{"compound": "trigonal Pb5SnSe3Te3", "space_group": "P3m1", "method": "PBEsol", "elastic constant C33 [GPa]": 69.92, "elastic constant C44 [GPa]": 46.74, "Poisson's ratio (Hill average)": 0.255, "longitudinal speed of sound in a polycrystal [km/s]": 3.288, "transverse speed of sound in a polycrystal [km/s]": 1.885, "elastic Debye temperature [K]": 199.7}
{"compound": "cubic PdCuGa2", "space_group": "Fm-3m", "method": "HSE06", "remark": "doubtful: it includes the strain energy of another functional's geometry", "formation energy [eV/atom]": -0.40}